Computed values

[TASK on r2SCAN geometries] Sb-doped MgZnO₂ (Pmc2₁), 12.5% Sb_Zn, 2.6×10²¹ cm⁻³, ordered alloy, periodic neutral dopants, undoped r2SCAN lattice parameters, site sym. m, w/o SOC (remark: not checked against measurements; the host is distorted throughout the cell; another form is close in energy, and other methods may prefer it): calculated mean energy of the minority-spin Sb s level in the gap (above the valence band edge) = 1.37 eV, calculated bottom of the minority-spin Sb s level in the gap (above the valence band edge) = 1.14 eV, calculated top of the minority-spin Sb s level in the gap (above the valence band edge) = 1.47 eV, filling of the minority-spin Sb s level in the gap = 100 %, share on Sb of the minority-spin Sb s level in the gap = 27 %